compound, space group, system, functional, calculated bandgap energy [eV], expt.
Fr3CsH4O4, P1, -, PBEsol, 3.2, -
Bi2ScSbTe6, Pm, "2D sheet, 2-layer stack", HISS, 1.0, -
Tl3Cs2Cl5, C2/m, "(010) face, t_film = 6.8 Å", HSE06, 3.8, -
GaInNa2Se4, I-4, "(100) face, t_film = 16.8 Å", HSE06, 2.3, -
Na3LiNpO5, Cm, -, HSE06, 4.1, -
La5FeAg2, Pbam, -, HSE06, 0.0, -
Ga2AsSb, Pmn21, -, LDA, 0.0, "GaAs0.5Sb0.5 (alloy, F-43m): band gap = 0.81 eV"
L12 Fe3Ni, Pm-3m, -, optB86b-vdW, 0.0, -